DFT results

| compound | symmetry | system | functional | remark | result |
|---|---|---|---|---|---|
| Br2LiRb | P4/nmm, No. 129 | Te-for-Br substitution (6-fold site), 1 out of 16 | HISS | - | net spin magnetic moment per cell 1 Bohr magnetons; largest local spin magnetic moment μ_spin 0.538 Bohr magnetons |
| CdS | R3m | Bi substituting for S (site 3 of 3), 1 in 12 | sX-LDA | doubtful | net spin magnetic moment per cell 1 Bohr magnetons |